First-principles data

formula & symmetry & functional & remark & result \\
\hline
sodium plumbite & Pbcn & r²SCAN & - & electrons per atom (filled shells, Pb 6s) 1.5; band centre from the valence band top (filled shells, Pb 6s) -6.18 eV; electrons per atom (filled shells, Pb 6p) 1.4; band centre from the valence band top (filled shells, Pb 6p) -2.03 eV; electrons per atom (filled shells, O 2p) 5.1; band centre from the valence band top (filled shells, O 2p) -1.48 eV \\
Ru$_2$BaGe$_2$B & P4/mmm & r²SCAN & - & nearest neighbours (Ru–B) 2.09 Å; nearest neighbours (Ru–Ge) 2.56 Å; nearest neighbours (Ba–B) 3.19 Å \\
Zn$_5$Na & P6/mmm & r²SCAN & - & volume 16.6 Å³/atom \\
Mg5Ti13O30 & Cm & r2SCAN+U & - & volume 11.5 Å³/atom \\
IrCr$_4$Mo & F-43m & r²SCAN & - & shear modulus 102 GPa; Young's modulus 270 GPa; Poisson ratio 0.32; density 11 g/cm³; hydrostatic bulk modulus 256 GPa; universal anisotropy index 0.82 \\
Sr2NiPt & R3m & r2SCAN+rVV10 & - & states at the Fermi level per eV per atom of its element (Sr 4d) 0.33; states at the Fermi level per eV per atom of its element (Ni 3d) 0.29; states at the Fermi level per eV per atom of its element (Pt 5d) 0.12 \\
PbAsF$_7$ & P-1 & r2SCAN+rVV10 & - & bulk over shear modulus 2.05; longitudinal sound speed 3.35 km/s; transverse sound speed 1.82 km/s; mean sound speed 2.03 km/s; Debye temperature 260 K; minimum lattice thermal conductivity 0.72 W/(m K) \\
Hf$_6$N$_5$ & C2/m & r²SCAN & metallic, and in good metals electrons carry most of the heat & electronic thermal conductivity by Wiedemann Franz at 300 K 18 W/(m K); bulk over shear modulus 1.84; longitudinal sound speed 5.62 km/s; transverse sound speed 3.15 km/s; mean sound speed 3.51 km/s; Debye temperature 449 K; minimum lattice thermal conductivity 1.2 W/(m K) \\
SnAl$_2$Ni$_9$ & P4/mmm & r²SCAN & - & magnetisation 0.18 T; spin polarisation at Fermi level -65 % \\
Sr2Ir4AlSi3 & P-4m2 & r²SCAN & - & permittivity at 633 nm (ε1) -1.7; permittivity at 633 nm (ε2) 16 \\
Zn$_6$AuPd & P4/mmm & r²SCAN & - & resistivity times mean free path along worst axis 13.4 ×10⁻¹⁶ Ω m² \\
VCr2Ir3 & Cmmm & r2SCAN + spin-orbit coupling & - & magnetic anisotropy constant 10.7 MJ/m³; magnetic anisotropy energy 2.7 meV per magnetic atom \\
Ba2SrAg3Bi4 & P-4m2 & r2SCAN+rVV10 & - & electrons per atom (filled shells, Bi 6p) 4.2; band centre from the Fermi level (filled shells, Bi 6p) -2.23 eV \\
BiGeF$_5$ & P1 & r²SCAN & - & electron density of states mass 1.8 m_e; effective density of conduction states at 300 K 6.2e+19 per cm³; distance to the next conduction band 0.19 eV; hole mass 5.3 m_e; hole density of states mass 5.5 m_e; effective density of valence states at 300 K 3.2e+20 per cm³ \\
Sr2AuSi3 & Fmmm & r²SCAN & - & electrons per atom (filled shells, Au 5d) 9.7; band centre from the Fermi level (filled shells, Au 5d) -5.41 eV; electrons per atom (filled shells, Si 3p) 3.4; band centre from the Fermi level (filled shells, Si 3p) -3.04 eV \\
manganese(II) borohydride & I4$_1$/acd & r²SCAN & - & bulk modulus 31 GPa \\
BaMgMnTe3 & Cmcm & r²SCAN & - & mean field temperature 188 K; Curie Weiss temperature -258 K; magnon bandwidth 23 meV; fastest magnon speed 16 km/s; slowest magnon speed 0.39 km/s \\
PuAgKSeS$_2$ & P2$_1$/m & r2SCAN+rVV10 & - & magnetisation 0.30 T; spin polarisation at Fermi level 64 % \\
CaPtAl2Si & I4mm & r²SCAN & - & states at Fermi level with spin-orbit coupling 0.26 per eV per atom; cohesive energy with spin-orbit coupling 4.68 eV/atom \\
Ga$_5$MnHf & P4/mmm & r²SCAN & - & mean Bader basin volume (Hf) 14.9 Å³; mean Bader basin volume (Mn) 12.4 Å³; mean Bader basin volume (Ga) 17.6 Å³ \\
C$_{14}$H$_{20}$N$_6$O$_8$S$_2$Zn & P-1 & r2SCAN+rVV10 & - & electrons per atom (filled shells, N 2p) 3.4; band centre from the valence band top (filled shells, N 2p) -4.82 eV; electrons per atom (filled shells, H 1s) 0.5; band centre from the valence band top (filled shells, H 1s) -7.09 eV; electrons per atom (filled shells, S 3p) 4.4; band centre from the valence band top (filled shells, S 3p) -1.60 eV \\
La2Cu2O5 & C2/c & r²SCAN & - & elastic constant (C11) 207 GPa; elastic constant (C12) 105 GPa; elastic constant (C13) 88.9 GPa; elastic constant (C22) 265 GPa; elastic constant (C23) 97.1 GPa; elastic constant (C33) 237 GPa \\
SnPt$_2$Te$_3$ & P-3m1 & r2SCAN+rVV10 & - & mean Bader basin volume (Pt) 22.0 Å³; mean Bader basin volume (Sn) 22.9 Å³; mean Bader basin volume (Te) 26.9 Å³ \\
Sc6N5 & C2/m & r²SCAN & - & reflectance (450 nm) 23 %; reflectance (550 nm) 21 %; reflectance (633 nm) 23 %; reflectance (650 nm) 24 % \\
Al$_4$BaO$_7$ & Pnma & r²SCAN & - & gap slope with pressure 73.2 meV/GPa; computed gap slope with log volume -5.87 eV; computed least direct gap slope with log volume -5.87 eV; hydrostatic bulk modulus 80.2 GPa \\
Al$_2$(HPO$_3$)$_3$·4H$_2$O & P2$_1$ & r²SCAN & - & volume 9.8 Å³/atom \\
LaBaLiS$_3$ & Pnma & r2SCAN+rVV10 & - & hole mass (along a) 1.1 m_e; hole mass (along c) 1.3 m_e; hole mass (along b) 1.8 m_e \\
In$_3$Rh$_2$La$_2$ & C2/m & r²SCAN & - & reflectance (450 nm) 50 %; reflectance (550 nm) 52 %; reflectance (633 nm) 50 %; reflectance (650 nm) 49 % \\
Zn$_6$Au$_2$Cu & C2/m & r²SCAN & - & resistivity times mean free path along worst axis 11.9 ×10⁻¹⁶ Ω m² \\
Zn$_8$IrRh$_2$ & Immm & r²SCAN & - & states at the Fermi level 0.24 per eV per atom \\
Ca4SbS2 & Cmcm & r2SCAN+rVV10 & - & electrons per atom (filled shells, Sb 5s) 1.8; band centre from the valence band top (filled shells, Sb 5s) -8.91 eV; electrons per atom (filled shells, Sb 5p) 5.0; band centre from the valence band top (filled shells, Sb 5p) -2.00 eV; electrons per atom (filled shells, S 3p) 5.4; band centre from the valence band top (filled shells, S 3p) -4.11 eV \\
La2RuC4 & Ibam & r²SCAN & - & field gradient Vzz (La) -6.07 ×10²¹ V/m²; field gradient's asymmetry (La) 0.49; quadrupole coupling size (La) 30.2 MHz; highest NQR line (La) 6.32 MHz; field gradient Vzz (Ru) 9.95 ×10²¹ V/m²; field gradient's asymmetry (Ru) 0.50 \\